vitreous GeO2, reaction Ge-O + CH3OH → Ge-OCH3 + H-O of one molecule with one Ge-O bond, at one 1.76 Å bond picked as typical, with the attacked Ge bonded to 4 O, and the leaving O to 2 Ge at an angle of 126° to the bond, in the product by r2SCAN+rVV10 (remark: a learned potential made the glass; the attacked bond doesn't fully break) -> attacked-Ge Bader charge 2.49 e, atoms-in-molecules (AIM) net charge of the leaving oxygen -1.27 e, Bader charge on the O atom of the molecule -1.17 e, QTAIM charge of the transferred H atom 0.67 e
β-Ga2O3 (C2/m) with Te on 4.17% of the Ga sites (1.6×10²¹ cm⁻³), periodic array of neutral dopants, site beside 6 O, at the undoped r2SCAN lattice, site symmetry m, no spin-orbit coupling by HSE06 on r2SCAN geometries (remark: not checked against measurements; another form is close in energy, and other methods may prefer it) -> calculated average energy above EV of the second-lowest majority-spin defect band in the gap 3.60 eV, calculated second-lowest majority-spin gap impurity band minimum relative to the VBM 3.44 eV, calculated top of the second-lowest in-gap impurity band (majority spin) vs. VBM 3.69 eV, fractional occupancy of the second-lowest impurity band in the band gap, majority spin 100 %, share on Te of the second-lowest majority-spin impurity band in the gap 55 %, contribution of the neighbors of Te to the second-lowest majority-spin impurity band in the gap 30 %
sulfur vacancy with an added chlorine atom near the interface of amorphous HfO2 deposited on monolayer WS2, 1.5 Å into the monolayer WS2 from interface 1 by HSE06+D3(BJ) (remark: one site in one model) -> total spin moment in charge state 0 1 μ_B, shortest bond length of the Cl atom, to W, charge state 0 2.478 Å, Q(Cl) from IAO analysis, charge state 0 -0.19 e, Hirshfeld spin moment of the W atom carrying the most spin, charge state 0 0.63 μ_B
a-InGaZnO (In:Ga:Zn = 2:1:3), Zn atom (bonded to 5 O; to 4 O without the defect; 3.44 Å from the defect) at interstitial H (charge -1; as H on metal; nearest metals Ga at 1.6 Å, In at 1.9 Å, Zn at 2.7 Å, Zn at 3.0 Å and Ga at 3.2 Å) by DFT-r2SCAN (remark: not checked against measurements; a learned potential made the glass; usually not the lowest form at this charge; without the cell's charged background, about 0.2 eV higher per unit of positive charge; with the core hole its sign may differ) -> initial-state ΔBE(Zn 1s) vs. the Zn mean in the defect-free film -0.55 eV, change in the atom's initial-state Zn 1s binding energy on introducing the defect -0.39 eV
AlTiN2 (space group I41/amd), S interstitial, another low site, S takes a site of N and pushes that atom out, S next to 3 Al and 3 Ti and 3 N, host N displaced off the lattice sites, 0.07 Å from the nearest ideal N site by DFT-r2SCAN (remark: not checked against measurements; the small cell strains the interstitial, raising its energy) -> energy relative to r2SCAN's most stable site (S next to 3 Al, 3 Ti and 2 N, host N displaced off the lattice sites), without zero-point energy 0.10 eV
In-Zn-O in the amorphous phase (In:Zn at. ratio 1:2), O atom (bonded to 4 Zn; 3.26 Å from the defect) at an O vacancy (charge +2; the missing O was bonded to 1 In and 3 Zn; nearest metals Zn at 2.3 Å, In at 2.4 Å, Zn at 2.8 Å, Zn at 2.9 Å and Zn at 3.0 Å) by DFT-r2SCAN (remark: not checked against measurements; a learned potential made the glass; without the cell's charged background, about 0.2 eV higher per unit of positive charge; with the core hole its sign may differ) -> initial-state ΔBE(O 1s) vs. the O mean in the defect-free film 0.40 eV, change in the atom's initial-state O 1s binding energy on introducing the defect 0.35 eV
p(2×2)-reconstructed clean Si(100) with buckled dimers, one impact of a neutral 50 eV Ar atom, incident along the normal, on a line that passes 1.31 Å from Si 0.7 Å below the top and 0.90 Å from Si 1.4 Å below the top, slab at 0 K, depths below the host's highest atom, negative above it by r2SCAN molecular dynamics (remark: one trajectory, not a mean) -> ΔPE at 0.8 fs -0.02 eV, ΔPE at 5 fs 0.10 eV, ΔPE at 9.2 fs 0.77 eV, ΔPE at 13.5 fs 3.31 eV, ΔPE at 17.9 fs 10.94 eV, ΔPE at 23.2 fs 19.38 eV
wurtzite gallium(III) nitride (space group P63mc), N vacancy complexed with Sn replacing Ga, charge +1, spin 1/2, about C1 symmetry, nucleus: Ga with 4 N at 1.93 to 1.95 Å, 3.13 Å from the atom with the most spin by DFT-HSE06 (remark: the isotropic part lacks core polarization) -> principal value of A(⁶⁹Ga) closest to zero 48.1 MHz, gallium-69 hyperfine parameter along the principal axis of second-strongest coupling 48.2 MHz, ⁶⁹Ga principal hyperfine coupling constant (largest in magnitude) 56.2 MHz